Simulation summary

[HSE06-D3(BJ)//r²SCAN+rVV10] SiO2(101) (α-cristobalite) with 4.9 F nm⁻², ligand transfer F* + HI → I* + HF, which hands I to a top Si atom (originally bonded to 3 O and 1 F), 1.63 nm² slab cell (remark: r2SCAN+rVV10 missed its lab check on barriers): ΔE‡ relative to the adsorbed state = 1.97 eV, transition state energy with respect to the separated reactants = 1.67 eV, activation energy of the reverse reaction, measured from the adsorbed products = 1.31 eV, highest overall barrier between any state and a later state, with the desorption step counted = 1.97 eV
[r²SCAN+rVV10] bare (100) face of TiN, reaction [C5H7O2]* + Ru(dmbd)(CO)3 → [C5H7O2]Ru(dmbd)(CO)2* + CO (Ru(dmbd)(CO)3 = tricarbonyl(2,3-dimethylbutadiene)ruthenium) at a full inhibitor layer of acetylacetone (enol) (bound by Hacac → C5H7O2* + ½ H2; 3.4 per nm²), in-plane cell area 1.78 nm² (remark: not checked against measurements; from a constrained structure, not a true saddle; its electronic state is in doubt): ΔE‡ (from the adsorbed state) = 5.35 eV
[rev-vdW-DF2 on r²SCAN+rVV10 geometries] organosilicate glass (SiCOH) with CH3/Si = 1 (Si22C22O33H66 model), reaction Si-O + H2O → Si-OH + H-O of one molecule with one Si-O bond, via the lowest-energy TS located among the bonds studied (remark: barely checked against measurements; the glass is a bond-switching model; probably about 0.2 eV too low, to judge by coupled cluster on molecules): energy barrier relative to the most stable pre-reaction complex at the bond = 1.09 eV
[rev-vdW-DF2//r²SCAN+rVV10] Si(110) with H termination away from the reaction site, reaction GeH3* → GeH* + H2(g) (elimination from an adsorbed fragment; the group's H leaves with one of its own H atoms) at two bonded surface atoms (Si-GeH3 and Si-H), in-plane supercell area 1.25 nm² (remark: not checked against measurements; a higher saddle may lie on the way; the saddle covers only part of the step; the surface rearranged as it relaxed): E_act = 1.53 eV, reverse reaction barrier relative to the adsorbed product state = 0.53 eV